1. tungsten disilicide in I4/mmm, tetragonal, free-standing (110) nanofilm (thickness 2.27 nm), conduction along [1-1-1] at 300 K, 10 atomic planes thick: DFT-r2SCAN (remark: not checked against measurements) width-normalised ballistic conductance for a chemical potential shift of -0.2 eV 9.58 G₀/nm, width-normalised ballistic conductance for a chemical potential shift of -0.1 eV 7.46 G₀/nm, width-normalised ballistic conductance for a chemical potential shift of +0.1 eV 8.03 G₀/nm, width-normalised ballistic conductance for a chemical potential shift of +0.2 eV 7.78 G₀/nm
2. Al3Sc in Pm-3m, free-standing 0.71 nm thick (111) film, 3 atomic layers, with 3.5 H atoms/nm² adsorbed in an ordered layer on the top face, 300 K, current along [10-1]: DFT-r2SCAN (remark: not checked against measurements) width-normalised ballistic conductance for a chemical potential shift of -0.2 eV 3.94 G₀/nm, width-normalised ballistic conductance for a chemical potential shift of -0.1 eV 3.31 G₀/nm, width-normalised ballistic conductance for a chemical potential shift of +0.1 eV 3.28 G₀/nm, width-normalised ballistic conductance for a chemical potential shift of +0.2 eV 4.30 G₀/nm
3. molybdenum phosphide in P-6m2, hexagonal, free-standing (10-10) nanofilm (thickness 1.12 nm), thickness: 8 atomic layers, surfaces: nonequivalent, top termination: P, temperature: 300 K, current direction: [0001]: RPBE on rescaled r²SCAN geometries (remark: not checked against measurements) width-normalized ballistic conductance 8.44 G₀/nm, ballistic conductance per unit area 0.580 ×10¹⁵ S/m², ballistic conductance per unit area relative to bulk 0.787, relative conductivity σ/σ_bulk (constant-τ approximation, same τ for both) 0.426
4. CoSi2 in Fm-3m, free-standing 1.12 nm thick (111) film, 11 atomic layers, both faces Si-terminated and cut 1.53 Å above the next Si layer, 300 K, current along [1-21]: RPBE on rescaled r²SCAN geometries (remark: not checked against measurements) width-normalized ballistic conductance 10.2 G₀/nm, ballistic conductance per unit area 0.695 ×10¹⁵ S/m², ballistic conductance per unit area relative to bulk 0.871, relative conductivity σ/σ_bulk (constant-τ approximation, same τ for both) 0.589